Simulation summary

Q: What does r2SCAN give for In at the Ga position complexed with the Ga self-interstitial in β-Ga2O3 (Ga site (4 × O, 1.84–1.87 Å) + Ga site (6 × O, 1.94–2.07 Å), q = +3)?
A: The net Bader charge of one gallium atom located 2.9 Å from the centre of the defect is 1.93 e, the avg. Bader charge (2 O sites, 3.0 Å from defect center) is -1.29 e, the avg. Bader charge (2 O sites, 3.1 Å from defect center) is -1.30 e, the net Bader charge of one oxygen atom located 3.7 Å from the centre of the defect is -1.29 e, the net Bader charge of one oxygen atom located 4.1 Å from the centre of the defect is -1.33 e and the net Bader charge of one oxygen atom located 4.4 Å from the centre of the defect is -1.28 e.

Q: What does r2SCAN give for antisite Ga on the As sublattice complexed with O at the As position in cubic GaAs (q = -1)?
A: The net Bader charge of one gallium atom located 4.4 Å from the centre of the defect is 0.45 e, the avg. Bader charge (2 As sites, 5.0 Å from defect center) is -0.67 e, the avg. Bader charge (2 As sites, 5.1 Å from defect center) is -0.67 e, the net Bader charge of one arsenic atom located 5.3 Å from the centre of the defect is -0.67 e and the net Bader charge of one arsenic atom located 5.8 Å from the centre of the defect is -0.67 e.